Calculated properties

Task: estimate the r²SCAN+D3(BJ) result for InAl2Te3 (space group C2/m).
Answer: lowest q = 0 optical phonon frequency ν_opt (minus sign if imaginary) 37.75 cm⁻¹

Q: What does PBEsol give for GaCa2AgSe4 (space group I-42m, no. 121)?
A: The lowest q = 0 optical phonon frequency ν_opt (minus sign if imaginary) is 32.10 cm⁻¹.

Q: What does MACE-MPA-0+D3(BJ) (machine-learned potential) give for ordered Cd0.75Zn0.25S0.75Te0.25 (space group Pm, no. 6) (+1% biaxial strain in the (010) plane, other dimensions held)?
A: The lowest q = 0 optical phonon frequency ν_opt (minus sign if imaginary) is 38.75 cm⁻¹.

Task: estimate the PBEsol result for ordered In0.75Al0.25P0.75As0.25 (space group Cm, no. 8) (on the lattice of In3AlP3Sb).
Answer: lowest q = 0 optical phonon frequency ν_opt (minus sign if imaginary) 52.37 cm⁻¹

Q: What does LDA give for Pb4S2SeTe (space group P4mm)?
A: The lowest q = 0 optical phonon frequency ν_opt (minus sign if imaginary) is -30.87 cm⁻¹.

Q: What does r2SCAN give for ZrY2O3 (space group I4/mmm, no. 139) (on the lattice of Y2ZrN3)?
A: The lowest q = 0 optical phonon frequency ν_opt (minus sign if imaginary) is 111.3 cm⁻¹.

Q: What does r2SCAN give for In3WNb2Hf6 (space group Cmmm, no. 65)?
A: The lowest q = 0 optical phonon frequency ν_opt (minus sign if imaginary) is 58.86 cm⁻¹.

Q: What does PBEsol give for VBaN3 (space group Cmcm, no. 63) (at 8 GPa)?
A: The lowest q = 0 optical phonon frequency ν_opt (minus sign if imaginary) is -389.4 cm⁻¹.

Q: What does MACE-MPA-0 (machine-learned potential) give for Hg2SrO3 (space group Immm, no. 71)?
A: The lowest q = 0 optical phonon frequency ν_opt (minus sign if imaginary) is -127.7 cm⁻¹.

Task: estimate the PBEsol result for TaPSe (space group Immm, no. 71).
Answer: lowest q = 0 optical phonon frequency ν_opt (minus sign if imaginary) 101.1 cm⁻¹

Q: What does r²SCAN+rVV10 give for laitakarite (Bi4Se3) (space group R-3m)?
A: The lowest q = 0 optical phonon frequency ν_opt (minus sign if imaginary) is 23.55 cm⁻¹.

Task: estimate the PBEsol result for InAl3Sb2As2 (space group P3m1).
Answer: lowest q = 0 optical phonon frequency ν_opt (minus sign if imaginary) 30.53 cm⁻¹, average lattice thermal conductivity at 300 K 10.08 W/(m·K), lattice thermal conductivity perpendicular to the c axis at 300 K 12.66 W/(m·K), κL,c(300 K) 4.931 W/(m·K) and average lattice thermal conductivity of the isotopically pure crystal at 300 K 10.12 W/(m·K)